Simulation summary

Crystal  Space group  Case  Theory  Remark  Substitutional energy [eV]
Mn₃Sn intermetallic  P6₃/mmc, hexagonal  Pb replacing Sn, site fraction 1/6  vdW-DF2  doubtful: it includes the strain energy of another functional's geometry  1.1